V2ZnN (space group R-3m), neutral N vacancy, 28-atom cell, from the pure elements / OFR2 (remark: doubtful: it includes the strain energy of another functional's geometry) / formation energy: 3.2 eV